Computed values

| Formula | System | Method | Remark | EA [eV] |
|---|---|---|---|---|
| MgSn5O6 (magnesium tin oxide) | two-dimensional crystal | HSE06@PBE | doubtful | 2.10 |
| In5GaTe4Se2 | two-dimensional crystal, +2% biaxial strain in its plane | PBE | - | 4.14 |
| MoS2 (molybdenum sulfide) | two-dimensional crystal | HSE06+SOC | - | 4.03 |
| PbSeO3 | sheet | PBEsol | - | 2.25 |
| SnGeSb4Te8 | two-dimensional crystal | r²SCAN | doubtful: the k-points may have missed a band edge, or a crossing of bands | 4.10 |
| WMoO6 | sheet | revPBE | doubtful | 6.91 |
| SnO | sheet | RPBE | - | 2.30 |
| ordered GaSe0.5S0.5 | two-dimensional crystal, +0.5% biaxial strain in its plane | RPBE | doubtful | 4.10 |
| Bi2Sb2SeTe5 | two-dimensional crystal | PBEsol | doubtful | 4.56 |
| ordered TiS0.25Se1.75 | two-dimensional crystal, on the lattice of Sn4SSe7 | HSE06 | - | 5.07 |
| ordered In0.5Ga0.5S | two-dimensional crystal, on the lattice of InGaSe2 | TPSS | doubtful | 4.89 |
| Al2BN3 | sheet, -1% biaxial strain in its plane | PBE | - | 2.03 |